First-principles data

formula  space group  case  theory  remark  result
Y₂Mn₂CSi₂  C2/m  under an applied pressure of 1.5 GPa  PET-OMat-S (machine-learned potential)  -  lowest optical phonon at the zone centre (negative if imaginary) 136.7 cm⁻¹
PbSnS₂  C2/m  -  DFT-PBEsol  -  energy of formation -0.51 eV per atom
MgCd₂Te₃  Cmc2₁  -0.75% uniaxial strain parallel to [001]  DFT-r2SCAN  -  volume 34.7 Å³ per atom
MgTiAuCu  F-43m  -  DFT-PBEsol  -  lowest optical phonon at the zone centre (negative if imaginary) 91.97 cm⁻¹; electron-phonon coupling constant λ 0.354; electrons' mean free path at 300 K 4.867 nm
Ti4Si3Ge  C2/m  -  PBEsol+DMFT  -  largest lasting moment of a d shell in the paramagnet 0.126 μB; largest instantaneous moment of a d shell 1.615 μB; mass enhancement of the quasiparticles 1.143
Mg₄ZnCdSe₆  P1  -  MACE-MPA-0+D3(BJ) (machine-learned potential)  -  bulk modulus 51 GPa
Ti₆Si₂C  P4/mmm  -  PET-MAD-S 1.6 (machine-learned potential)  without LO-TO splitting  top optical phonon 771 cm⁻¹
CsNa₄CuO₂Se  P4/mmm  -  DFT-PBEsol  -  hole mass (harmonic mean over directions) 0.649 m_e; shear modulus (Hill average) 12.97 GPa; Young's modulus (Hill average) 34.31 GPa; elastic constant C11 47.20 GPa; elastic constant C12 29.17 GPa
V₂Cu₃Zn  P4/mmm  -  r2SCAN+rVV10  -  density of states within about 0.2 eV of the Fermi level 0.823 states/eV per atom
AgCuZnSiSe₄  I4̄  (100) biaxial strain, ε_∥ = +1%, ε_⊥ = 0  DFT-r2SCAN  -  theoretical smallest direct gap 0.641 eV
Li₃AgBr₄  I4̄2m  -  r2SCAN+SOC  -  hole mass (harmonic mean over directions) 1.447 m_e
Cs₂V₂TeSSe₄  P1  -  PET-MAD-S 1.6 (machine-learned potential)  -  lowest optical phonon at the zone centre (negative if imaginary) 36.23 cm⁻¹